Simulation summary

[DD-r2SCAN + one-dimensional multiphonon theory with HSE06 coupling] beta-Si3N4, H interstitial complexed with a missing Si atom, spin magnetic moments of 1 and 0 μB in charge states -2 and -3, respectively (remark: one charge is never the lowest (negative U); from an extrapolated curve; other routes probably dominate; such values missed their lab check badly, and real capture can be far faster): σp (direct multiphonon, 300 K, q = -3) = 2.7e-23 cm²
[PBEsol] a 4-atom Co cluster on bare rutile TiO2(110), lowest form found, unreacted with the surface (remark: the same calculation in r2SCAN+rVV10 missed its lab check; includes a change of depth between the clusters; depends on the slab's thickness): energy cost of dividing into two surface-bound clusters with 2 and 2 atoms = -0.23 eV